DFT results

near-interface V_Mo in a-SiO₂/1L MoS₂, 3.1 Å inside the 1L-MoS₂ from interface 2, site with 6 bonds to S
functional: TASK
remark: one site in one model; the carrier is trapped on other atoms nearby; the same calculation in HSE06 missed its lab check
transition level above valence band of monolayer MoS2 (-1/-2): 1.37 eV

missing sulfur atom with 2 added fluorine atoms near the monolayer-MoS₂/amorphous-HfO₂ interface, located in the single layer of MoS₂, 1.5 Å off interface #1
functional: HISS
remark: one site in one model; one charge is only metastable; the same calculation in HSE06 missed its lab check
transition level above valence band of monolayer MoS2 (-1/-2): 2.23 eV
transition level above valence band of monolayer MoS2 (-2/-3): 2.41 eV